First-principles data

Task: estimate the PBE result for TaSiC₂ in P3m1.
Answer: density of states within about 0.2 eV of the Fermi level 0.268 states/eV per atom

Q: What does RPBE give for HfCoNiSi₆ in P3m1 (at 2.5 GPa)?
A: The density of states within about 0.2 eV of the Fermi level is 0.212 states/eV per atom.

Task: estimate the optB88-vdW result for BaNbMnP₂ in I4̄m2.
Answer: density of states within about 0.2 eV of the Fermi level 0.530 states/eV per atom, spin polarisation near the Fermi level -25.89 % and largest spin moment on one atom 2.233 μB

Task: estimate the PBEsol result for Ti3MoN2 in Imm2 (+1.5% uniaxial strain along [010]).
Answer: density of states within about 0.2 eV of the Fermi level 0.721 states/eV per atom, energy relative to the unstrained cell 2.502 meV/atom and uniaxial stress, positive in tension 4.166 GPa